Calculated properties

| Formula | Space group | Case | Method | Remark | Result |
|---|---|---|---|---|---|
| Pt4NiHg | P4/mmm | - | HSEsol | doubtful | spin polarization P close to the Fermi level -20.05 % |
| LiMnIrO6 | P312 | - | DFT-r2SCAN | doubtful: the average over energy may be far from the value at the Fermi level itself, and can even change the other way | spin polarization P close to the Fermi level -49.53 % |
| VTe2 | P63mc | ε_biax = +2.25% in the (0001) plane | rev-vdW-DF2 | - | spin polarization P close to the Fermi level 26.90 %; maximum spin magnetic moment on a single atom 0.988 Bohr magnetons; energy difference ΔE with respect to the unstrained lattice 4.971 meV/atom; mean in-plane stress σ∥ (positive = tensile) 1.351 GPa |
| Sr2SnRuO6 | C2/m | - | DFT-r2SCAN | - | spin polarization P close to the Fermi level -100 %; maximum spin magnetic moment on a single atom 1.450 Bohr magnetons |
| CoBiO | R-3m | - | GAM | doubtful | spin polarization P close to the Fermi level -62.82 % |
| Mn4AuC2As | P-6m2 | - | DFT-PBEsol | - | spin polarization P close to the Fermi level -46.18 %; arithmetic mean of the Voigt and Reuss shear moduli 88.56 GPa; Young's modulus (Voigt–Reuss–Hill average) 232.1 GPa; single-crystal elastic constant C11 319.3 GPa; single-crystal elastic constant C12 131.2 GPa; single-crystal elastic constant C13 156.0 GPa |
| LaCeNi2Bi2 | P-4m2 | - | DFT-PBEsol | - | spin polarization P close to the Fermi level 76.90 %; maximum spin magnetic moment on a single atom 0.675 Bohr magnetons |
| Na2ScTiO4 | P2/m | - | DFT-PBEsol | - | spin polarization P close to the Fermi level 65.26 %; maximum spin magnetic moment on a single atom 0.691 Bohr magnetons |
| Hf5CrN6 | C2/m | - | DFT-PBEsol | not the ground state | spin polarization P close to the Fermi level 12.38 % |
| RuCo2GeSi2 | Amm2 | uniaxial [001] strain of -1% | DFT-PBEsol | - | spin polarization P close to the Fermi level -27.31 %; maximum spin magnetic moment on a single atom 0.663 Bohr magnetons; energy difference ΔE with respect to the unstrained lattice 0.713 meV/atom; uniaxial tensile stress (negative in compression) -1.628 GPa |
| MnCo2Pb | Fm-3m | +1.5% uniaxial strain along [001] | DFT-PBEsol | doubtful | spin polarization P close to the Fermi level 46.16 % |
| VTaMnGe | F-43m | fixed VCrMnGe cell | SCAN | - | spin polarization P close to the Fermi level 13.85 %; maximum spin magnetic moment on a single atom 2.055 Bohr magnetons |